First-principles data

Q: What does DFT (PBEsol) give for (La, Al) co-substituted perovskite SrTiO3 (1 La on Sr sites and 1 Al on Ti sites per 8 formula units) (one quasi-random cell, stress-free, space group P1) (remark: not checked against measurements)?
A: The lowest zone-center optical phonon (40-atom cell, no LO-TO splitting) is 38 cm-1 and the highest zone-center optical phonon (40-atom cell, no LO-TO splitting) is 816 cm-1.

Q: What does rev-vdW-DF2 give for cubic titanium trifluoride (remark: not checked against measurements; open d shells are described poorly without a U)?
A: The harmonic free energy of formation at 200 °C (from solid Ti and F2 gas at 1 bar) is -3.125 eV/atom, the harmonic free energy of formation at 300 °C (from solid Ti and F2 gas at 1 bar) is -3.065 eV/atom and the harmonic free energy of formation at 400 °C (from solid Ti and F2 gas at 1 bar) is -3.006 eV/atom.

Q: What does DFT (PBEsol) give for the bcc Mo(110) / 4 atomic planes of CsCl-type RuAl(110) / bcc Mo(110) junction (listed from the bottom up, matched at 4:2:4 surface cells, strained by up to 2.8%, close-packed rows parallel) (remark: the same calculation in r2SCAN missed its lab check; an idealized interface)?
A: The work of adhesion (between the RuAl and the upper Mo) is 5.77 J/m².

Q: What does HISS give for a vacancy of Hf in monoclinic HfO2 (P21/c) (net spin 0 μB at charge 0 and 1 μB at charge -1) (remark: a lower electronic state was found; such values missed their lab check)?
A: The relaxation energy (charge 0, from the geometry of charge -1) is 2.91 eV and the relaxation energy (charge -1, from the geometry of charge 0) is 4.34 eV.

Task: estimate the rev-vdW-DF2 result for Al(N(CH3)2)3Br* → Al(N(CH3)2)2Br* + N(CH3)2* on the Al/Sc-terminated Al3Sc(111) surface.
Answer: Al-N distance in the transition state (breaking bond) 2.59 Å, magnitude of the transition state's imaginary frequency (rigid slab) 130 cm-1, net Bader charge on the adsorbate in the transition state -1.28 e and zero-point correction to the forward barrier -0.09 eV

Q: What does DFT (r2SCAN) give for HfO2:Ni (Pca2₁, 6.25% cation-site substitution, 3.12% of O sites vacant for charge balance) (stress-free, one quasi-random Hf30Ni2O62 cell, uniform polarization reversal with the polar and spacer layers swapping roles) (remark: the same calculation in r2SCAN+rVV10 missed its lab check; another path to the same state is lower; real films switch at far lower fields)?
A: The intrinsic coercive field from the path's steepest slope (forward) is 15.9 MV/cm and the intrinsic coercive field from the path's steepest slope (backward) is 13.2 MV/cm.

Task: estimate the a collision-limit estimate on PBE0-D3(BJ) result for the gas-phase reaction AlH2(OH) → AlH(OH) + H (remark: not checked against measurements).
Answer: log10 of an upper bound on the high-pressure rate constant in s⁻¹ (200 °C) -20.1, log10 of an upper bound on the high-pressure rate constant in s⁻¹ (300 °C) -13.7 and log10 of an upper bound on the high-pressure rate constant in s⁻¹ (400 °C) -9.2

Task: estimate the PBEsol (partly with r²SCAN force constants) + T-matrix result for Y replacing B (YB) in zinc-blende boron arsenide (neutral, Y relaxed off the site, like an interstitial beside a vacancy) (remark: not checked against measurements; from a small supercell, whose images affect the defect strongly).
Answer: resonant phonon-scattering frequency 2.4 THz